First-principles data

amorphous indium gallium oxide (In:Ga = 1:2 in atomic ratio) with interstitial oxygen (at a site where it rests at charge 0 as a peroxide ion, with O bonded to Ga at 1.95 Å, In at 2.25 Å, and O bonded to Ga at 1.97 Å, In at 2.30 Å) was studied in HSE06 (relaxed in HSE06) (remark: a learned potential made the glass; not checked against measurements, and a related check on crystals missed; the RPA puts such levels lower in energy; one site in one model; includes a lasting rearrangement of the glass), where its E_CBM - E(0/2−) equals 1.24 eV.